Computed values

Q: What does rev-vdW-DF2 give for orthorhombic TlAg3Al2F10 (thallium silver aluminum fluoride) [Pmm2, No. 25] (remark: doubtful: the cell and its end members may not have kept one structure)?
A: The energy of mixing from Tl2AlF5 and Ag2AlF5 in the I4mm structure is 5.717 meV/atom.

Task: estimate the vdW-DF3-opt1 result for orthorhombic TlAgAlF5 (thallium silver aluminum fluoride) [Imm2, No. 44] (remark: doubtful: the cell and its end members may not have kept one structure).
Answer: energy of mixing from Tl2AlF5 and Ag2AlF5 in the I4mm structure 20.12 meV/atom